Calculated properties

With HSE, we obtain for LaCuAl4Ge2 (space group R-3m, no. 166) a calculated band gap of 0.0 eV.
With HSE, we obtain for Ba3La3LuO9 (space group R3) a calculated band gap of 4.5 eV.
With HSE06+D3(BJ), we obtain for Sr3Bi2S4Te2 (space group R-3m) a calculated band gap of 1.3 eV.
Calculations on NaCaTiBiO6 (space group F-43m) with DD-r2SCANH yield a calculated band gap of 3.2 eV.
With M06-SX, we obtain for 2H-BaNiO3 (space group P63/mmc) (-2% biaxial strain in the (0001) plane) a calculated band gap of 3.7 eV.
With r²SCAN, we obtain for Ti5Rh (space group C2/m, no. 12) (+1.12% shear strain between [001] and [010]) a calculated band gap of 0.0 eV.
Calculations on UAgSb2 (space group P4/nmm, no. 129) with HSE yield a calculated band gap of 0.0 eV.
Calculations on Cd4GeSiO8 (space group P2/m, no. 10) (+2.4% biaxial strain in the (010) plane) with GW (G0W0@PBE) yield a calculated band gap of 1.3 eV.
Calculations on K3In2Br5 (space group I4/mmm, no. 139) (-2.4% biaxial strain in the (100) plane) with GW (G0W0@r2SCAN) yield a calculated band gap of 2.8 eV.
Calculations on Zn2AlNS2 (space group Cmc21, no. 36) with TPSSh yield a calculated band gap of 3.3 eV.
With optPBE-vdW, we obtain for α-CO (space group P213) a calculated band gap of 5.9 eV.
Calculations on Sr3RuO6 (space group C2/m, no. 12) (-1% uniaxial strain along [100]) with WC yield a calculated band gap of 0.0 eV.